At the r2SCAN level, nitrogen at the coincidence interface joining Rh(111) to bcc Ta(110) (solute coverage 1 atom per 0.75 nm², 6:5 coincidence cell, 19.5° rotation, Ta strained -0.4% and -2.4%) (remark: not checked against measurements; an idealized interface, with no sites tried inside the Ta; the host has moments that may be an artifact; the conductor would break within itself first) shows a free-surface segregation energy from an interstitial site in bulk Rh (negative if bound) (solute on the Ta fracture surface) of -4.88 eV.
According to r2SCAN, N segregated to the coincidence interface between Rh(111) and TiN(001) (one solute per 1.00 nm² of interface, lattice-matched at 16:11 surface cells with a 4.3° twist, mismatch strain of 2.4% and -0.8% taken up by TiN) (remark: not checked against measurements; an idealized interface, with no sites tried inside the TiN; the host has moments that may be an artifact) has a free surface segregation energy, bulk Rh interstitial site → Rh fracture surface (negative when surface-bound) of -2.23 eV.
According to r2SCAN, C segregant at the Ta-terminated Rh(111)/WC-type TaN(0001) coincidence interface (one solute per 1.00 nm² of interface, lattice-matched at 16:13 surface cells with a 13.9° twist, mismatch strain of 1.5% and 1.5% taken up by TaN) (remark: not checked against measurements; an idealized interface, with no sites tried inside the TaN; the host has moments that may be an artifact; the conductor would break within itself first) has a free surface segregation energy, bulk Rh interstitial site → Rh fracture surface (negative when surface-bound) of -0.78 eV.
At the r2SCAN level, H impurity at the Σ9 (114)[1$\bar{1}$0] symmetric tilt grain boundary in face-centered cubic Rh (one impurity atom per 1.23 nm²) (remark: not checked against measurements; the host has moments that may be an artifact; the fracture surfaces are metastable) shows an E$_{seg}$^FS (interstitial site in bulk Rh → most stable site on either fracture surface, negative = bound) of -0.94 eV.
According to r2SCAN, N-segregated Rh(111)/Ti(0001) coincidence interface (solute coverage 1 atom per 1.00 nm², 16:13 coincidence cell, 13.9° rotation, Ti strained 1.6% and 1.6%) (remark: not checked against measurements; an idealized interface, with no sites tried inside the Ti; a lower, rearranged form isn't counted; the conductor would break within itself first) has a free surface segregation energy, bulk Rh interstitial site → Rh fracture surface (negative when surface-bound) of -2.23 eV.
According to r2SCAN, interfacial B at coincident Rh(111)/w-AlN(000$\bar{1}$) (N-terminated) (one solute per 0.75 nm² of interface, lattice-matched at 4:3 surface cells with a 30° twist, mismatch strain of -0.1% and -0.1% taken up by AlN) (remark: not checked against measurements; an idealized interface, with no sites tried inside the AlN; includes a transfer of charge that parted faces wouldn't have) has an energy to move a solute from an interstitial site in bulk Rh to the AlN fracture surface (negative if bound) of -3.13 eV.
At the r2SCAN level, O at the metal/ceramic-type coincidence boundary joining Rh(111) to the Si-terminated (111) face of 3C-SiC (one solute per 0.75 nm² of interface, lattice-matched at 4:3 surface cells with a 30° twist, mismatch strain of 0.7% and 0.7% taken up by SiC) (remark: not checked against measurements; an idealized interface, with no sites tried inside the SiC; the conductor would break within itself first) shows a free surface segregation energy, bulk Rh interstitial site → Rh fracture surface (negative when surface-bound) of -3.22 eV.
At the r²SCAN+rVV10 level, H at the coincidence interface of Rh(111) with two sheets of graphene (one solute in every 0.81 nm², 13:16 surface cells coincident, 13.9° twist, graphene lattice strained by -1.6% and -1.6%) (remark: not checked against measurements; an idealized interface, with no sites tried inside the graphene; the host has moments that may be an artifact) shows a free-surface segregation energy from an interstitial site in bulk Rh (negative if bound) (solute on the graphene fracture surface) of 1.15 eV.